First-principles data

r2SCAN meta-GGA predicts that scheelite-type lutetium orthovanadate (I4₁/a) (under biaxial strain of +2.4% in the (110) plane, other dimensions fixed) has a frequency of the lowest Γ-point optical mode (negative values denote imaginary frequencies) of 95.87 cm⁻¹, a direction-averaged optical dielectric constant of 4.716 and a zero-frequency electronic refractive index (directional average) of 2.172.

SevenNet-l3i5 (machine-learned potential) gives ZrRu3B (Pm-3m) a bulk modulus of 236 GPa.

OFR2 gives SrHfIrAl (F4̄3m) a reciprocal of the direction-averaged inverse hole effective mass of 0.353 m0.

r2SCAN meta-GGA predicts that Hg2Mg2Se3Te (P-4m2) (+0.8% biaxial strain in the (100) plane) has an E_strain of 0.835 meV per atom and a ⟨σ∥⟩ (tension positive) of 0.573 GPa.